Crystal & Case & Functional & Remark & Result \\
\hline
Hf(NEtMe)4 adsorbed on bare wurtzite ZnO(10-10) & non-dissociative adsorption, θ = 0.54 nm⁻² & HSE06-D3//r²SCAN+rVV10 & not checked against measurements & binding energy to the surface (negative if bound) -3.90 eV \\
CO₂ on the Si(100)-(2×1):F surface, one F on every dimer atom & non-dissociative adsorption, θ = 0.85 nm⁻² & RPBE-D3//r²SCAN+rVV10 & not checked against measurements; at best metastable, as a reacted form is lower in r2SCAN+rVV10 & binding energy to the surface (negative if bound) -0.24 eV \\
EtOH adsorbed on α-cristobalite SiO2(101) with 4.9 OCH3 per nm² & non-dissociative adsorption, θ = 0.61 nm⁻² & RPBE-D3//r²SCAN+rVV10 & not checked against measurements; distant slab atoms move, so it may depend on the cell's size & binding energy to the surface (negative if bound) -0.47 eV \\
AsH₃ adsorption complex on hydroxylated m-HfO₂(1̄11) (2.3 terminal OH/nm², 2.3 bridging OH/nm², 2.3 H₂O/nm²) & non-dissociative adsorption, θ = 0.76 nm⁻² & ωB97M-V//r²SCAN+rVV10 & not checked against measurements & binding energy to the surface (negative if bound) -0.56 eV \\
SiH(CH₃)₃ adsorbed on the Ru(0001) surface precovered with 5.9 × 10^14 CH₃/cm² & A = 1.02 nm² & RPBE//rev-vdW-DF2 & the same calculation in rev-vdW-DF2 missed its lab check on clean surfaces; an adsorbed state may be short-lived & ΔE_ads (negative for stable adsorption) 0.40 eV \\
Al/Co-terminated CoAl(110) precovered with 7.7 CH₃ per nm², with a further CH₃ adsorbed & A = 0.91 nm² & rev-vdW-DF2 & this method missed its lab check on clean surfaces; the program warned about an electronic state & ΔE_ads (negative for stable adsorption) -1.29 eV; change in adsorption energy relative to the clean surface (positive = weaker binding) 1.01 eV \\
W(CH₃)₆ on Si-terminated tetragonal WSi₂(112) with 18.5 preadsorbed W atoms per nm² & A = 1.24 nm² & rev-vdW-DF2 & this method missed its lab check on clean surfaces; an adsorbed state may be short-lived; it may split as it lands; the layer is metastable & ΔE_ads (negative for stable adsorption) -4.36 eV \\
adsorbed CH₃C(CH₂)CH₃ on Mo(110) with preadsorbed B at 23.2 atoms/nm² & A = 1.12 nm² & r²SCAN+rVV10//rev-vdW-DF2 & the same calculation in rev-vdW-DF2 missed its lab check on clean surfaces & ΔE_ads (negative for stable adsorption) -1.61 eV; change in adsorption energy relative to the clean surface (positive = weaker binding) 0.20 eV \\
InMe3 adsorbed on AlN(10-10), with one OH on each top Al and one H on each top N & non-dissociative adsorption, θ = 1.08 nm⁻² & r²SCAN+rVV10 & not checked against measurements; the surface is metastable, as it has a lower form & binding energy to the surface (negative if bound) -1.00 eV \\
RhCl₃ adsorbed on the Rh(111) surface precovered with 7.0 × 10^14 CH₃/cm² & A = 1.01 nm² & rev-vdW-DF2 & this method missed its lab check on clean surfaces & ΔE_ads (negative for stable adsorption) -3.62 eV \\
adsorbed Al(C₂H₅)I₂ on the Al/Cu-terminated (001) facet of the η2 phase of CuAl (lattice parameters a > c > b) & - & rev-vdW-DF2 & this method missed its lab check & ΔE_ads (negative for stable adsorption) -2.33 eV; ΔEf [Al(s), CH₄(g), HI(g), H₂(g) reference] -2.86 eV \\
adsorbed ZrCl₄ on a bare monoclinic WO₃ (001) surface & non-dissociative adsorption, θ = 0.92 nm⁻² & RPBE-D3//r²SCAN+rVV10 & not checked against measurements & binding energy to the surface (negative if bound) -0.56 eV \\
aniline adsorbed on fluorinated rutile GeO2(110), with 5.6 terminal F and 5.6 bridging F per nm² & non-dissociative adsorption, θ = 0.93 nm⁻² & rev-vdW-DF2//r²SCAN+rVV10 & not checked against measurements; the gap nearly closes, so it's sensitive to the cell and method; depends on the slab's thickness & binding energy to the surface (negative if bound) -1.12 eV \\
CH₂CHCH₂-precovered (5.4 nm⁻²), Si-terminated CoSi₂(111) with adsorbed Si₂Cl₆ & A = 1.12 nm² & r²SCAN+rVV10//rev-vdW-DF2 & the same calculation in rev-vdW-DF2 missed its lab check on clean surfaces; the surface itself rearranges & ΔE_ads (negative for stable adsorption) -0.63 eV; change in adsorption energy relative to the clean surface (positive = weaker binding) -0.12 eV \\
CHF3 adsorbed on Ge(100)-(2×1), with one OH and one H on each dimer, and every OH on the same side of the row & coverage 0.78 per nm², intact & rev-vdW-DF2//r²SCAN+rVV10 & not checked against measurements & binding energy to the surface (negative if bound) -0.32 eV \\
TiBr₄ coadsorbed with a pre-existing CH₃ adlayer (8.8 per nm²) on Si-terminated C54-TiSi₂(111) & A = 1.36 nm² & rev-vdW-DF2 & this method missed its lab check on clean surfaces; the surface itself rearranges; may include a further rebuilding of the surface & ΔE_ads (negative for stable adsorption) -0.52 eV \\
SiH2(NHtBu)2 adsorbed on a free monolayer of MoS2, with one top S in 16 missing & non-dissociative adsorption, θ = 0.72 nm⁻² & r²SCAN+rVV10 & not checked against measurements & binding energy to the surface (negative if bound) -0.69 eV \\
adsorbed SiH₃Cl on the mixed Ni/Si-terminated (111) surface of NiSi with an ethylcyclopentadienyl (EtCp) precoverage of 1.9 per nm² & A = 1.54 nm² & r²SCAN+rVV10//rev-vdW-DF2 & the same calculation in rev-vdW-DF2 missed its lab check on clean surfaces; an adsorbed state may be short-lived & ΔE_ads (negative for stable adsorption) -0.70 eV \\
Hf(NMe2)4 adsorbed on fluorinated hexagonal La2O3(0001), with 15.0 F per nm² & non-dissociative adsorption, θ = 0.83 nm⁻² & HSE06-D3//r²SCAN+rVV10 & not checked against measurements; one of several forms of this termination; the surface is metastable, as it has a lower form & binding energy to the surface (negative if bound) -2.08 eV \\
SiH3Cl adsorbed on Si-terminated IrSi(011) (axes b < a < c) precovered with 5.1 F per nm² & 1.57 nm² cell & r²SCAN+rVV10//rev-vdW-DF2 & the same calculation in rev-vdW-DF2 missed its lab check on clean surfaces; it may split as it lands & ΔE_ads (negative for stable adsorption) -0.68 eV \\
MoO₂Cl₂ on a GaN(101̄0) slab terminated by one NH₂ per top Ga atom and one H per top N atom & non-dissociative adsorption, θ = 1.01 nm⁻² & rev-vdW-DF2//r²SCAN+rVV10 & not checked against measurements & binding energy to the surface (negative if bound) -1.44 eV \\
F2 adsorbed on a free monolayer of WS2 & coverage 0.72 per nm², intact & HSE06-D3//r²SCAN+rVV10 & not checked against measurements; at best metastable, as a reacted form is lower in r2SCAN+rVV10 & binding energy to the surface (negative if bound) -0.08 eV \\
Cu(hfac)(cod) adsorbed on Al-terminated θ-CuAl2(001) precovered with 1.6 hfac per nm² & 1.83 nm² cell, cod: 1,5-cyclooctadiene, hfac: hexafluoroacetylacetonate & optB88-vdW//rev-vdW-DF2 & the same calculation in rev-vdW-DF2 missed its lab check on clean surfaces; the surface itself rearranges; the layer rearranges into a higher form than its reference, and a lower one may exist; an adsorbed state may be short-lived; it may split as it lands & ΔE_ads (negative for stable adsorption) -3.04 eV \\
Co(tmeda)Cl2 adsorbed on Co/Si-terminated CoSi(100) precovered with 10.2 H per nm² & 1.56 nm² cell, tmeda: tetramethylethylenediamine & RPBE//rev-vdW-DF2 & the same calculation in rev-vdW-DF2 missed its lab check on clean surfaces & ΔE_ads (negative for stable adsorption) 1.46 eV; change in adsorption energy relative to the clean surface (positive = weaker binding) 2.60 eV \\
W(NtBu)2(NMe2)2 adsorbed on bare Si0.5Ge0.5(100), with buckled dimers (p(2×2)) & non-dissociative adsorption, θ = 0.41 nm⁻² & r²SCAN+rVV10 & this method missed its lab check; partly dissociated, with a bond stretched by over 18%; one random arrangement of the alloy & binding energy to the surface (negative if bound) -3.27 eV \\
Mo((CH3)3CN)2(N(CH3)2)2 adsorbed on Si-terminated tetragonal MoSi2(112) precovered with 3.6 I per nm² & A = 1.65 nm² & r²SCAN+rVV10//rev-vdW-DF2 & the same calculation in rev-vdW-DF2 missed its lab check on clean surfaces & ΔE_ads (negative for stable adsorption) -3.11 eV \\
CH₃O-precovered (8.6 nm⁻²), Al-terminated Al₃Ta(110) with adsorbed Al(C₂H₅)₃ & A = 1.4 nm² & r²SCAN+rVV10//rev-vdW-DF2 & the same calculation in rev-vdW-DF2 missed its lab check on clean surfaces; the layer has a lower arrangement that the search missed & ΔE_ads (negative for stable adsorption) -0.68 eV \\
SiHCl₃ adsorbed on silicon-terminated RhSi(011) with the MnP structure (lattice axes b < a < c) and a precoverage of 12.6 Si per nm² & A = 1.58 nm² & rev-vdW-DF2 & this method missed its lab check on clean surfaces; the search may have missed a lower arrangement of the layer & ΔE_ads (negative for stable adsorption) -0.44 eV \\
Si(OEt)4 adsorbed on hydroxylated β-Ga2O3(010), with 5.8 terminal OH and 5.8 bridging OH per nm² & non-dissociative adsorption, θ = 0.73 nm⁻² & r²SCAN+rVV10 & not checked against measurements & binding energy to the surface (negative if bound) -1.18 eV \\
C₂H₆ on anatase TiO₂(101) after fluorination to 5.2 terminal and 5.2 bridging F per nm² & non-dissociative adsorption, θ = 0.86 nm⁻² & rev-vdW-DF2//r²SCAN+rVV10 & not checked against measurements & binding energy to the surface (negative if bound) -0.16 eV \\
HF on Si-terminated TaSi₂(101̄2) with 19.6 F atoms per nm² preadsorbed & A = 1.53 nm² & RPBE//rev-vdW-DF2 & the same calculation in rev-vdW-DF2 missed its lab check on clean surfaces; the surface itself rearranges; the layer rearranges into a lower form than its reference; the layer has a lower arrangement that the search missed; may include a further rebuilding of the surface & ΔE_ads (negative for stable adsorption) -0.07 eV \\
(CH3)3SiN(CH3)2 adsorbed on bare Ni(100) & non-dissociative adsorption, θ = 1.04 nm⁻² & vdW-DF2 & the same calculation in r2SCAN+rVV10 missed its lab check & binding energy to the surface (negative if bound) -0.74 eV \\